{"compound": "wurtzite SiC (10-10)", "system": "13.3 Å film with H-terminated surfaces", "method": "PBEsol", "calculated smallest direct gap [eV]": 2.832, "measured": "bulk SiC (3C, F-43m): smallest direct gap 5.8 eV (X5v-X1c critical point transition, assigned with band calculation, reflectivity)"}
{"compound": "In4AlAs5", "space_group": "R3m", "system": "(11-20) surface, 4.2 Å film", "method": "PET-MAD-S 1.6 (machine-learned potential)", "surface energy [J/m2]": 0.51}
{"compound": "orthorhombic MnP", "space_group": "Pnma, #62", "method": "PBE", "lattice constant a [Å]": 5.199, "lattice constant b [Å]": 3.171, "lattice constant c [Å]": 5.852, "density [g/cm³]": 5.914, "mean distance to the nearest neighbour [Å]": 2.267, "shortest distance between two atoms [Å]": 2.267, "measured": "a = 5.91 Å (oP8, on the paper's own axes), density 5.706 g/cm³ (X-ray)"}
{"compound": "Ge3N4", "space_group": "P31c", "system": "neutral H interstitial, 28-atom cell, N-rich", "method": "PET-OMat-S (machine-learned potential)", "formation energy [eV]": 0.27}
{"compound": "RuPd2NiGe2 (0 0 1)", "space_group": "P-4m2, #115", "system": "film thickness 12.8 Å", "method": "PBEsol", "surface energy [J/m2]": 1.40}
{"compound": "Ga2SeS", "system": "two-dimensional crystal", "method": "TPSS", "ionization energy [eV]": 6.06}
{"compound": "MnP-type PtSi (1 0 0)", "system": "film thickness 8.4 Å", "method": "PBEsol", "mean distance to the nearest neighbour [Å]": 2.384, "distance between the film's outermost nuclei [Å]": 7.303, "shortest distance between two atoms [Å]": 2.349}
{"compound": "LiAuSn2 (10-10)", "space_group": "P-3m1, #164", "system": "film thickness 3.8 Å", "method": "PET-OMat-S (machine-learned potential)", "surface energy [J/m2]": 0.42}
{"compound": "WMoS4", "space_group": "Pmma, #51", "system": "two-dimensional crystal, layer count 1", "method": "PBE+D3(BJ)", "ionization energy [eV]": 5.77}
{"compound": "full-Heusler Co2FeAl (1 1 0)", "system": "film thickness 8.0 Å", "method": "PBEsol", "surface energy [J/m2]": 2.60}
{"compound": "Al3As2Sb (1 0 0)", "space_group": "Imm2, #44", "system": "film thickness 4.1 Å", "method": "HSE06", "calculated smallest direct gap [eV]": 2.572}
{"compound": "Cu3Au-type PdCu3", "system": "Pt dopant on a Pd site (Pt_{Pd}), 1/8 substitution", "method": "PET-MAD-S 1.6 (machine-learned potential)", "substitution energy [eV]": -0.18}
{"compound": "SnGe4Si", "space_group": "P3m1", "system": "Sb substituting for Sn, 1 in 4", "method": "r2SCAN", "remark": "doubtful", "substitution energy [eV]": 0.57}
{"compound": "GaAlO3", "space_group": "Cm, #8", "method": "PBEsol", "lattice constant a [Å]": 12.07, "lattice constant b [Å]": 2.981, "lattice constant c [Å]": 5.720}
{"compound": "Hg4STe3", "space_group": "Pmm2, #25", "system": "neutral antisite Te on the S sublattice (Te_{S}), 32-atom host supercell", "method": "LDA", "calculated gap between filled and empty levels [eV]": 0.000}
{"compound": "In5Al3P3Sb5", "space_group": "Pm, #6", "method": "r2SCAN+D4", "remark": "doubtful: it includes the strain energy of another functional's geometry", "formation energy [eV/atom]": -0.26}
{"compound": "CoPtAl2", "space_group": "P4/mmm, #123", "system": "Fe dopant on a Co site (Fe_{Co}), 1/8 substitution", "method": "PBEsol", "substitution energy [eV]": 0.23}
{"compound": "Al4C2Si (11-20)", "space_group": "R-3m, #166", "system": "film thickness 3.6 Å", "method": "r2SCAN", "calculated smallest direct gap [eV]": 1.417}
{"compound": "WPN", "space_group": "P3m1, #156", "method": "PBE", "shear modulus (Hill average) [GPa]": 146.9, "Young's modulus (Hill average) [GPa]": 366.4, "energy of mixing from WN2 and WP2 in the P-6m2 structure [meV/atom]": -50.07, "Poisson's ratio (Hill average)": 0.247, "longitudinal speed of sound in a polycrystal [km/s]": 6.551, "transverse speed of sound in a polycrystal [km/s]": 3.799}
{"compound": "TaTiSi2 (1 0 0)", "space_group": "Cmmm, #65", "system": "film thickness 5.4 Å", "method": "revPBE", "remark": "doubtful", "density of states within about 0.2 eV of the Fermi level [states/eV per atom]": 0.878}
{"compound": "2H-WS2", "space_group": "P63/mmc, #194", "method": "LDA", "formation energy [eV/atom]": -1.08, "measured": "formation enthalpy -259.4 kJ/mol (C7, 298.15 K)"}
{"compound": "Zr2CN", "space_group": "R-3m", "method": "PBEsol", "lattice constant a [Å]": 3.263, "lattice constant c [Å]": 16.00}
{"compound": "Zn2Cd3SSe2Te2", "space_group": "Cm", "method": "PET-OMat-S (machine-learned potential)", "volume [Å³/atom]": 28.7}
{"compound": "In2PAs", "space_group": "P3m1", "system": "(11-20) surface, 8.4 Å film", "method": "PBEsol", "ionization energy [eV]": 5.25}